Calculated properties

compound	symmetry	system	method	remark	result
SiN:H (Si-rich, amorphous, H content 13 at.%, model Si52N56H16)	-	reaction Si-N + HCl → Si-Cl + H-N of one molecule with one Si-N bond, at the saddle point of the reaction at a single typical 1.71 Å bond, target Si 4-fold coordinated by N, leaving N 3-fold by Si at 105° and 117° to the bond	r2SCAN+rVV10	the glass is a bond-switching model; the attacked bond doesn't fully break	Bader charge on Si at the site of attack 3.08 e; q_Bader(leaving N) -2.18 e; partial charge (Bader) on the molecule's Cl -0.55 e; AIM charge on the hydrogen atom being transferred 0.40 e
4H-SiC	-	Si-on-C antisite defect complexed with an O interstitial, at the h site of C, total magnetic moment 1 μ_B for q = -1 and 0 μ_B for q = -2	DFT-HSE06	one charge is never the lowest (negative U); such energies were too low in their lab check	E_abs for electron photoemission to the conduction band from q = -2 (vertical) 1.53 eV; vertical emission energy for recombination of a valence band hole with the defect in charge state -2 1.61 eV; vertical excitation energy from the VBM to the defect level, initial charge state -1 3.09 eV
the aqueous cleavage of the Si-Si bond of Si(OH)3-SiH2PH2 (a cluster model of phosphorus-doped silicon) by HF	-	3 further explicit waters, etchant at 1 mol/L, associative path	r2SCAN-D4/SMD//B3LYP-D4	this method missed its lab check; the change with temperature is unreliable	log₁₀(k_TST/s⁻¹) per bond (80 °C, [etchant] = 1 M) 0.8
TiB2	P6/mmm	Cr migration by the vacancy mechanism, on Ti's site, paired with a vacancy of Ti	RPBE on r2SCAN geometries	the same calculation in r2SCAN missed its lab check; may not be converged with the cell's size	activation energy of diffusion at a fixed vacancy concentration 5.07 eV
InGaZnO4	P2/m	Sn substitutional on Ga complexed with an In monovacancy, ordered-cation cell, In site, coordination number 6 (O), d_avg = 2.19 Å, M = 2 μB (q = +2), M = 1 μB (q = +1)	HISS + one-dimensional multiphonon theory with HSE06 coupling	the same atoms are lower as another defect; such values missed their lab check badly, and real capture can be far faster	direct multiphonon hole capture cross-section at 300 K, charge state +1 1.1e-18 cm²
Al-doped ferroelectric ZrO2 (Pca21, 12.5% cation substitution, 3.12% of O sites vacant for charge compensation) with dopants filling adjacent (001) cation planes one after another	-	σ = 0, Zr28Al4O62 supercell	HSE06 on r2SCAN+rVV10 geometries	not checked against measurements; the polar phase is strongly distorted	computed band gap (counting any defect levels) 5.30 eV
bare α-quartz SiO2(0001), dangling bonds closed as Si–O–Si bridges	-	etch step (*O)3SiF + HF(g) → (*O)2SiF2 + *OH (HF breaking the Si-O back bond; once the site has reacted with 1 HF), computational cell spanning 1.44 nm² in the surface plane	transition-state theory on HSE06-D3(BJ)//r2SCAN+rVV10 with a ωB97M-V cluster correction	r2SCAN+rVV10 missed its lab check on barriers	log₁₀[r(1 Torr, 25 °C)/s⁻¹] for reaction from the gas phase (r per free site) -13.2; log₁₀[r(1 Torr, 250 °C)/s⁻¹] for reaction from the gas phase (r per free site) -6.5; log₁₀[r(1 Torr, 600 °C)/s⁻¹] for reaction from the gas phase (r per free site) -2.9; log₁₀ of the surface reaction rate constant k (s⁻¹) from the adsorbed state at 25 °C -8.1; log₁₀ of the surface reaction rate constant k (s⁻¹) from the adsorbed state at 250 °C 0.4; log₁₀ of the surface reaction rate constant k (s⁻¹) from the adsorbed state at 600 °C 4.8
Mo	Im-3m	Si-Cl complex formed by replacing two Mo atoms with one Si and one Cl, 108-site supercell, 4.79 Å apart on lattice sites 4.46 Å apart, no shared host neighbours	DFT-r2SCAN	this method missed its lab check on indium's pairs in Cu and Ag; may not be converged with the k-mesh	Eb (positive if bound) -0.002 eV
a free-standing (110) film of 6 cation layers cut from rutile (P42/mnm) TiO2	-	2×1 cell, bare, doped with 2 Sm for Ti and 1 O vacancy per 38 Å² cell, dopants in the middle layers	LDA on r2SCAN+rVV10 geometries	not checked against measurements	solution energy (taking up bixbyite Sm2O3 and giving off rutile TiO2) 0.734 eV per Sm; unsigned change in vacuum-level step relative to the undoped film 0.45 eV
monoclinic HfO2	P21/c	Si on Hf's site next to a vacancy of O, on the O site with 3 Hf neighbours at a mean 2.08 Å, net spin 1 μB at charge +1 and 0 μB at charge 0, in a metastable form at charge +1	HISS	one charge is never the lowest (negative U); the host also self-traps holes; such barriers missed their lab check, and real ones can be far lower	classical barrier for hole capture at charge state 0 (configuration-coordinate diagram) 1.23 eV; Eb (Marcus), hole capture, q = 0 0.92 eV
hydroxylated wurtzite ZnO(0001) (5.6 bridging OH/nm²)	-	O atom (in OH; bonded to H, and to 3 Zn of the surface) of reacted HCOOH (split into OH (on Zn) and CHO (on O and Zn)), at a coverage of 0.92/nm²	r2SCAN ΔSCF on r2SCAN+rVV10 geometries	the slab has an unscreened polarization field; other products may be lower	final-state contribution to the O 1s core-level shift relative to the substrate peak 1.08 eV
TiN	Fm-3m	cleavage along a (100) plane doped with Nb at Ti sites, Nb sheet, 2.79 per nm² or 1 per 4 primitive cells of the plane, charge-balanced cell, cut between atomic planes 2.12 Å apart, Ti and N outermost on either side, Nb still inside the crystal prior to cleavage	DFT-r2SCAN	-	Nb Bader charge 1.84 e; shortest Nb-N interatomic distance 2.167 angstrom; length increase ΔL perpendicular to the sheet 0.07 angstrom
β-ZrF4(100)	-	ligand transfer F* + HCOOH → HCOO* + HF, which hands HCOO to a top Zr atom (originally bonded to 6 F), 1.54 nm² cell	ωB97M-V//r2SCAN+rVV10	not checked against measurements	binding energy of the reactant on the surface before reaction (negative if bound) -1.58 eV; energy of the adsorbed products relative to the separated reactants, before desorption -0.31 eV; energy change of reaction at infinite separation of reactants and products, using the lowest-energy form of the surface found -0.54 eV
anatase TiO2	I41/amd	N on O's site, net spin 2 μB at charge +3 and 1 μB at charge +2, in a metastable form at charge +2	DFT-HSE06	one charge is never the lowest (negative U); such values missed their lab check	structural relaxation energy of the q = +3 state from the atomic positions of the q = +2 state 1.38 eV; electron–phonon coupling strength (Huang–Rhys factor) in charge state +3, from the geometry of charge state +2 32; effective vibrational energy ħΩ of the charge +3 state along the +3/+2 configuration coordinate 39 meV; structural relaxation energy of the q = +2 state from the atomic positions of the q = +3 state 1.38 eV; electron–phonon coupling strength (Huang–Rhys factor) in charge state +2, from the geometry of charge state +3 30; effective vibrational energy ħΩ of the charge +2 state along the +3/+2 configuration coordinate 42 meV
hexagonal La2O3	-	H interstitial complexed with the O self-interstitial, charge state +1, 6-fold coordinated O site, C1 symmetry	RPBE at r2SCAN's lattice	-	H–O bond length at the defect 0.980 angstrom; H···A distance (A = nearest acceptor faced by the defect H, here O) 2.039 angstrom; bond length r(O–O) in the defect center 1.472 angstrom
one niobium atom on free-standing monolayer 1H-WS2 with oxygen in place of one sulfur of the upper face	-	adsorption geometry, approach from the underside	r2SCAN+rVV10	-	net Bader charge of Nb 0.99 e; Hirshfeld atomic spin moment, Nb 2.91 Bohr magnetons; total spin moment M_tot 5 Bohr magnetons; nearest-neighbor Nb–S distance 2.40 angstrom; nearest-neighbor Nb–W distance 2.99 angstrom
dissociation of adsorbed Si3H8 into adsorbed SiH3SiH2SiH2 and H on the Si-terminated C54-TiSi2(111) surface precovered with 3.7 N(CH3)2/nm²	-	1.36 nm² of surface per periodic cell	harmonic transition-state theory on r2SCAN+rVV10//rev-vdW-DF2	the same calculation in rev-vdW-DF2 missed its lab check on clean surfaces' barriers; the layer rearranges into a higher form than its reference, and a lower one may exist; an adsorbed state may be short-lived; the surface itself rearranges	base-10 logarithm of the per-site reverse rate constant in s⁻¹ at 300 °C and unit coverages 2.6
the aqueous conversion of [Zr(C6H5O)(OH)(H2O)6]²⁺ (dodecahedral, singlet, ligand bound by 1 phenolic O) to [Zr(C6H5O)(OH)(H2O)5]²⁺ (pentagonal bipyramidal, singlet, ligand bound by 1 phenolic O)	-	balanced by liquid water; ligand, in any protonation state: phenolate	r2SCAN-D4/SMD//B3LYP-D4 with no outer waters	not checked against measurements	ΔG°(25 °C) 10.8 kJ/mol
cubic CaF2	-	Y substitutional on Ca complexed with the F self-interstitial, most favourable atomic arrangement for each defect charge	DFT-r2SCAN	not checked against measurements	V_rel (q = 0) 3.9 Å^3; minimum dE_f/dε over defect orientations for biaxial tensile strain in the (001) plane, charge state 0 -35 meV/%; largest (most positive or least negative) strain derivative of the formation energy among defect orientations, (001) biaxial tension, q = 0 -30 meV/%; lowest slope of formation energy vs. tensile strain among defect orientations, uniaxial stress along [110], charge 0 -9 meV/%; dE_f/dε for uniaxial stress ∥ [110] (ε > 0 in tension, q = 0, max. over orientations) -8 meV/%
GaN(0001), with NH2 on three in four of the top Ga atoms and NH3 on the rest, after replacing 8.6 NH2 per nm² by Cl	-	1.05 nm² cell	r2SCAN+rVV10	the polar slab has an unscreened field	avg. Bader partial charge, added Cl on 1 Ga -0.61 e; d_Cl-Ga (avg.), added Cl bound to 1 Ga 2.179 angstrom
bare AlN (10-10) substrate	-	surface Al atom (bonded to 3 N, and to O of the adsorbate; level with the adsorbate-free surface's top heavy atom; one of 2 alike) beside reacted hexafluoroacetylacetone (enol) (split into C5H2F5O2 (on Al and N) and F (on Al)), at a coverage of 1.08/nm²	r2SCAN on r2SCAN+rVV10 geometries	other products may be lower	Bader effective charge of aluminum in the ground state 2.42 e; net Bader charge of the core-ionized aluminum atom, core-hole charge included 2.72 e
amorphous Ga-Zn oxide (Ga:Zn = 1:5)	-	O atom (bonded to 1 Ga and 3 Zn; 2.82 Å from the defect) at an O vacancy holding one H (charge +1; as H on metal; the missing O was bonded to 2 Ga and 1 Zn; nearest metals Ga at 1.7 Å, Zn at 2.0 Å, Ga at 2.9 Å, Zn at 3.1 Å and Ga at 3.4 Å)	DFT-r2SCAN	not checked against measurements; a learned potential made the glass; without the cell's charged background, about 0.2 eV higher per unit of positive charge; with the core hole its sign may differ	initial-state O 1s core-level binding energy shift relative to the O average in the defect-free film 0.60 eV; O 1s binding energy shift without final-state effects, relative to the same atom in the absence of the defect 0.00 eV
α-AlF3(01-12), five-coordinated site	-	reaction Al(CH3COO)2* + F* + CH3COOH(g) → Al(CH3COO)3* + HF(g) at a top Al atom (originally bonded to 5 F), simulation cell with a 1.92 nm² cross-section parallel to the surface	rev-vdW-DF2//r2SCAN+rVV10	not checked against measurements; a state may be metastable	energy of reaction for ligand uptake 0.78 eV
rhombohedral perovskite LaAlO3	-	Mg substitutional on Al complexed with an O monovacancy, most favourable atomic arrangement for each defect charge	DFT-r2SCAN	rough, as the host's stress is far from linear; not checked against measurements	rate of change with pressure of ET − EV for the (+1/0) level -1 meV/GPa; d(EC − ET)/dp, +1/0 level -5 meV/GPa